Simulation summary

Sr3CoO5 [R3m]
functional: r²SCAN+U
maximum on-site magnetic moment: 2.94 μ_B
saturation magnetisation μ_0M_s: 0.00 T
lowest energy among non-FM spin configurations, referenced to FM: -3 meV per magnetic atom

imiterite (HgAg2S2) [P21/c]
functional: HSE06 with spin-orbit coupling
minimum direct gap minus fundamental gap from HSE06 with spin-orbit coupling: 0.00 eV
HSE06 band gap reduction due to spin-orbit coupling: 0.01 eV

monoclinic wolframite-type copper tungstate [P2/c]
functional: r2SCAN
net magnetic moment μ: 0.00 μB/atom

ZrCCl8 [P-1]
functional: r²SCAN+rVV10
volumetric mass density: 2.44 g/cm³
energy above the lowest-energy combination of other phases: 36 meV per atom
energy of cohesion: 3.62 eV/atom